Calculated properties

* La3Os4Ge16 in I4/mmm, No. 139: r2SCAN min. optical phonon freq. 30 cm-1, highest Γ-point phonon frequency without LO–TO splitting 278 cm-1, frequency of La vibrating in phase with its periodic images 66 cm-1
* Li2BiInTe4 in I-42m, No. 121: r²SCAN+rVV10 min. optical phonon freq. 39 cm-1, ω_max(Γ) with LO–TO splitting 278 cm-1
* Na2BeSe2 in Ibam, No. 72: r²SCAN+rVV10 min. optical phonon freq. 81 cm-1, ω_max(Γ) with LO–TO splitting 506 cm-1, total bandwidth of hyperbolic dispersion 191 cm-1
* orthorhombic SnS in Pnma, No. 62: r²SCAN+rVV10 min. optical phonon freq. 42 cm-1, ω_max(Γ) with LO–TO splitting 292 cm-1
* CsAg3TiS4 in P-43m, No. 215: r²SCAN+rVV10 min. optical phonon freq. 39 cm-1, ω_max(Γ) with LO–TO splitting 451 cm-1, frequency of Ag vibrating in phase with its periodic images 78 cm-1
* NaBiSn2Te4 in R-3m, No. 166: r²SCAN+rVV10 min. optical phonon freq. 41 cm-1, ω_max(Γ) with LO–TO splitting 175 cm-1
* K2BC3N3 in Fdd2, No. 43: r²SCAN+rVV10 min. optical phonon freq. 58 cm-1, ω_max(Γ) with LO–TO splitting 2159 cm-1, total bandwidth of hyperbolic dispersion 169 cm-1, ω_min of the polar optical modes 91 cm-1
* HfS2 in P42/mnm, No. 136: r²SCAN+rVV10 min. optical phonon freq. -14 cm-1, ω_max(Γ) with LO–TO splitting 426 cm-1
* NaAl(CN2)2 in C2/m, No. 12: r²SCAN+rVV10 min. optical phonon freq. 181 cm-1, ω_max(Γ) with LO–TO splitting 2297 cm-1, total bandwidth of hyperbolic dispersion 477 cm-1
* Ta2O3(C2O4)2 in C2/m, No. 12: r²SCAN+rVV10 min. optical phonon freq. 70 cm-1, ω_max(Γ) with LO–TO splitting 1795 cm-1, total bandwidth of hyperbolic dispersion 733 cm-1, ω_min of the polar optical modes 118 cm-1
* Cs2LiBiCl6 in Fm-3m, No. 225: r²SCAN+rVV10 min. optical phonon freq. 39 cm-1, maximum vibrational wavenumber 283 cm-1
* CsTlF2 in Fm-3m, No. 225: r²SCAN+rVV10 min. optical phonon freq. 40 cm-1, negative-permittivity bandwidth in the 30–330 cm⁻¹ range 177 cm-1
* LiBiSe2 in Fd-3m, No. 227: r²SCAN+rVV10 min. optical phonon freq. 39 cm-1, ω_max(Γ) with LO–TO splitting 265 cm-1
* PbI2 in Fm-3m, No. 225: r²SCAN+rVV10 min. optical phonon freq. 36 cm-1, maximum vibrational wavenumber 102 cm-1
* K3F7 in C2/m, No. 12: r²SCAN+rVV10 min. optical phonon freq. 66 cm-1, ω_max(Γ) with LO–TO splitting 616 cm-1, total bandwidth of hyperbolic dispersion 358 cm-1
* LuNiOsH6 in R3m, No. 160: r2SCAN min. optical phonon freq. 111 cm-1, highest Γ-point phonon frequency without LO–TO splitting 2035 cm-1, frequency of H vibrating in phase with its periodic images 1234 cm-1
* Ca(ClO2)2 in C2/m, No. 12: r²SCAN+rVV10 min. optical phonon freq. 53 cm-1, ω_max(Γ) with LO–TO splitting 893 cm-1, total bandwidth of hyperbolic dispersion 284 cm-1, ω_min of the polar optical modes 131 cm-1
* LiTlTe in F-43m, No. 216: r²SCAN+rVV10 min. optical phonon freq. 59 cm-1, ω_max(Γ) with LO–TO splitting 257 cm-1
* RbCdBr3 in Pnma, No. 62: r²SCAN+rVV10 min. optical phonon freq. 26 cm-1, ω_max(Γ) with LO–TO splitting 184 cm-1, total bandwidth of hyperbolic dispersion 90 cm-1, ω_min of the polar optical modes 48 cm-1
* ordered Cs0.5Rb0.5F in Pmmn, No. 59: r2SCAN min. optical phonon freq. 45 cm-1, ω_min of the polar optical modes 150 cm-1, negative-permittivity bandwidth in the 30–330 cm⁻¹ range 105 cm-1
* UV2O8 in Pban, No. 50: r²SCAN+rVV10 min. optical phonon freq. -29 cm-1, ω_max(Γ) with LO–TO splitting 1035 cm-1
* Li2NbOCl4 in C2/m: r²SCAN+rVV10 min. optical phonon freq. 35 cm-1, ω_max(Γ) with LO–TO splitting 799 cm-1
* NaAgF2 in Pmmn, No. 59: r2SCAN min. optical phonon freq. 49 cm-1, ω_min of the polar optical modes 86 cm-1, negative-permittivity bandwidth in the 30–330 cm⁻¹ range 74 cm-1
* NaGaBr4 in I41/a, No. 88: r²SCAN+rVV10 min. optical phonon freq. 33 cm-1, ω_max(Γ) with LO–TO splitting 291 cm-1, frequency of Na vibrating in phase with its periodic images 110 cm-1
* antiperovskite Mg3AsN in Pm-3m, No. 221: r²SCAN+rVV10 min. optical phonon freq. 145 cm-1, ω_max(Γ) with LO–TO splitting 636 cm-1, total bandwidth of hyperbolic dispersion 0 cm-1
* NaUVO6 in Cmcm, No. 63: r²SCAN+rVV10 min. optical phonon freq. -40 cm-1, ω_max(Γ) with LO–TO splitting 1035 cm-1
* Ra2ZrSe4 in Pbam: r²SCAN+rVV10 min. optical phonon freq. -58 cm-1, ω_max(Γ) with LO–TO splitting 259 cm-1
* ThC4 in C2/m, No. 12: r2SCAN min. optical phonon freq. 66 cm-1, highest Γ-point phonon frequency without LO–TO splitting 1581 cm-1, rms vibrational wavenumber 806 cm-1